SrSc₂TiS₆ (R-3, #148) by r2SCAN meta-GGA -> E_f -2.04 eV/atom